Crystal & Space group & Method & Formation energy [eV/atom] \\
\hline
KLi$_2$Se$_4$V & I$\bar{4}$2m, #121 & DFT-r2SCAN & -1.14 \\